DFT-PBEsol gives V3RuCN3 in P3m1 a density of states within about 0.2 eV of the Fermi level of 0.555 states/eV per atom.

DFT-PBE predicts that a two-dimensional (2D) nanosheet of SnSe2 has an electron affinity of 5.25 eV.

DFT (LDA) predicts that ordered MgS0.5Se0.5 in P-4m2 (uniaxial [001] strain of -1.6%) has a theoretical band gap of 2.81 eV.

DFT-PBEsol gives L12 Ni3Fe in Pm-3m a lattice constant a of 3.488 Å, a density of 9.078 g/cm³ and a mean distance to the nearest neighbour of 2.466 Å. Experiment gives it a = 3.555 Å (L1_2).

DFT-PBEsol gives BiCdSrF in P4/nmm a theoretical band gap of 0.42 eV.

DFT (r2SCAN) predicts that YLaH6O6 in P-6 (ε_biax = +2.4% in the (0001) plane, all other strains zero) has a hole mass (harmonic mean over directions) of 1.111 m_e, an energy relative to the unstrained cell of 3.764 meV/atom and a mean in-plane stress, positive in tension of 3.182 GPa.

DFT-PBEsol predicts that Cu3Co in Pm-3m has an energy of formation of 0.19 eV/atom.

Tersoff (force field) predicts that Ge3Si in R3m (+2.4% biaxial strain in the (11-20) plane) has a lowest optical phonon at the zone centre (negative if imaginary) of 119.3 cm⁻¹.

DFT-PBEsol gives PdCo3B2 in Fmm2 a theoretical band gap of 0.00 eV.

optB88-vdW predicts that berlinite AlPO4 in P3_121 (remark: doubtful) has a hole mass (harmonic mean over directions) of 3.864 m_e.

optB86b-vdW gives Al2GaInN4 in P-42m (remark: without LO-TO splitting) a top optical phonon of 663 cm-1.

SevenNet-l3i5 (machine-learned potential) predicts that ZrCo2Si6 in Immm has a bulk modulus of 150 GPa.

DFT (LDA) predicts that Na3AsS4 in P-42_1c (at p = 3 GPa) has a lattice constant a of 6.666 Å, a lattice constant c of 6.714 Å, a density of 3.030 g/cm³, a mean distance to the nearest neighbour of 2.385 Å and a mean distance from the As site to its 4 nearest neighbours of 2.177 Å.

SevenNet-l3i5 (machine-learned potential) predicts that Ta2VCN2 in P3m1 has an energy of formation of -0.76 eV/atom.

DFT-PBEsol predicts that CuPt-ordered In0.5Ga0.5Sb (at p = 1 GPa) has a theoretical band gap of 0.00 eV. When In0.5Ga0.5Sb (alloy, F-43m) at ambient pressure is measured, the band gap is 0.43 eV.

DFT (r2SCAN) gives MgCd2Te3 in I-4m2 a volume of 34.8 Å³/atom.